{"formula": "HfO2 (amorphous, 6.7 surface OH per nm²)", "case": "Cl atom (in ClF, which has no bond to the surface; bonded to F) of reacted ClF3 (split into ClF (with no bond to the surface) and 2 × F (on Hf)), coverage 0.84 per nm²", "xc": "r2SCAN on r2SCAN+rVV10 geometries", "remark": "one small patch, and a learned potential made the glass; other products may be lower; less sure, as electrons probably drifted into a level that the hole pulls down", "Cl Bader charge (core-hole state, incl. hole charge) [e]": 0.71, "gain in QTAIM electron population of the adsorbate due to the core hole (exaggerates the charge transfer)": 0.34}
{"formula": "InGaZnO4 (amorphous, 6.9 surface OH per nm²)", "case": "surface In atom (bonded to 4 O, and to 2 F of the adsorbate; 1.3 Å below the adsorbate-free surface's top heavy atom) beside intact adsorbed WF6, coverage 0.86 per nm²", "xc": "r2SCAN+rVV10", "remark": "one small patch, and a learned potential made the glass; the surface is metastable, as it has a lower form; a bond of the surface opens", "smallest bond length d(In–O) [Å]": 2.03, "longest In–O bond length [Å]": 2.23, "length of the shortest indium–fluorine bond to the adsorbate [Å]": 2.20, "max. In-F bond length (substrate-adsorbate) [Å]": 2.28}
{"formula": "gaseous SnF(OH)2", "case": "name: fluorodihydroxotin", "xc": "binary-encounter-Bethe (BEB) theory on Hartree-Fock orbitals with an ωB97M-V threshold", "remark": "not checked against measurements", "total cross section for ionization by electron impact at 70 eV [Å²]": 7.27, "total cross section for ionization by electron impact at 100 eV [Å²]": 7.45, "total cross section for ionization by electron impact at 200 eV [Å²]": 6.39, "total cross section for ionization by electron impact at 500 eV [Å²]": 4.00, "total cross section for ionization by electron impact at 1000 eV [Å²]": 2.49}
{"formula": "bare Si(100), with buckled dimers (p(2×2))", "case": "O atom (bonded to H and O) of intact adsorbed H2O2, coverage 0.85 per nm²", "xc": "r2SCAN+rVV10", "remark": "at best metastable, as a reacted form is lower", "bond length d(O-H) [Å]": 1.00, "length of the O–O bond [Å]": 1.46, "vertical distance above the highest heavy atom of the adsorbate-free surface [Å]": 2.3}
{"formula": "the reaction cyclo[C(CH)CCCCHCH]* → cyclo[C(C)CCCCHCH]* + H* on Ru(10-15)", "xc": "rev-vdW-DF2", "remark": "this method missed its lab check", "activation barrier relative to the adsorbed reactant [eV]": 0.75}
{"formula": "β-NiAl", "case": "Ti incorporated on the Al sublattice (Ti_Al)", "xc": "RPBE", "remark": "not checked against measurements", "defect relaxation volume [Å3]": 3.5, "slope of the defect formation energy versus biaxial strain in the (001) plane (tensile positive) [meV/%]": -22, "strain coefficient of the formation energy for uniaxial stress along [100], tension positive [meV/%]": -7}
{"formula": "CH3NCH2 adsorbed on Si-terminated tetragonal WSi2(112)", "xc": "r2SCAN+rVV10//rev-vdW-DF2", "remark": "the same calculation in rev-vdW-DF2 missed its lab check; the surface itself rearranges", "adsorption energy E_ads (negative = bound) [eV]": -1.87, "formation energy E_f with respect to gaseous CH4, NH3 and H2 [eV]": 1.62}
{"formula": "a free-standing (211) film of 3 cation layers cut from antipolar orthorhombic (Pbca) ZrO2", "case": "indexed on a 10.1 × 5.3 × 5.1 Å cell, bare", "xc": "r2SCAN+rVV10", "remark": "not checked against measurements", "mean nearest-neighbor cation–anion distance in cation layer 1 from the surface (two-face average) [Å]": 2.125, "mean nearest-neighbor cation–anion distance in cation layer 2 from the surface (two-face average) [Å]": 2.148}
{"formula": "gas-phase ion-pair formation e⁻ + GeCl2(OEt) → GeCl2⁻ + OEt⁺ (rearranged) + e⁻", "xc": "PBE0-D3(BJ)//ωB97X-D3(BJ)", "remark": "not checked against measurements", "thermochemical threshold Eth(0 K) [eV]": 6.54}
{"formula": "aqueous deprotonation reaction [PbCl(H2O)3]⁺ → [PbCl(OH)(H2O)2] + H⁺", "xc": "PBE0-D3(BJ)/SMD//B3LYP-D4 with 12 explicit outer waters", "remark": "the same calculation in ωB97M-V/SMD missed its lab check; the method's mean absolute error on like measurements is 2.2 log units", "−log Ka at 25 °C": 7.9}
{"formula": "conversion of adsorbed RuCl4 and adsorbed AlH3 into adsorbed AlH3Cl and adsorbed RuCl3 on Al-terminated RuAl(100)", "xc": "harmonic transition-state theory on rev-vdW-DF2", "remark": "this method missed its lab check on barriers", "200 °C forward rate constant per site at unit coverages, log10(k/s⁻¹)": 5.8, "300 °C forward rate constant per site at unit coverages, log10(k/s⁻¹)": 7.1, "400 °C forward rate constant per site at unit coverages, log10(k/s⁻¹)": 8.0}
{"formula": "bare monoclinic WO3(001)", "case": "ordered monolayer of the alcohol C8H18O (R-OH → RO* + H*, R = octyl, H* on a surface anion), 1.84 molecules per nm², 1 per cell", "xc": "BEEF-vdW on rev-vdW-DF2 geometries", "remark": "this kind of calculation missed its lab check; such changes were mostly too negative; protons moved, so the layer isn't quite the equation's product", "coating-induced vacuum level shift without band bending [eV]": -1.14}